{"compound": "initially bare amorphous HfO2, then modified (O replaced by 2 Br: 2.5 per nm²)", "system": "recoil ejection of Hf from the surface, kick along the outward normal to the Hf atom, which has 3 Hf-O and 4 Hf-Br bonds to the surface and lies 1.62 Å below the highest atom, 1.19 nm² cell at 0 K", "method": "r2SCAN molecular dynamics", "remark": "not checked against measurements; may be off, as the trajectory didn't conserve energy well; it passes close to another atom; a learned potential made the glass", "recoil energy threshold for removal of Hf as HfBr4 [eV]": 11.9}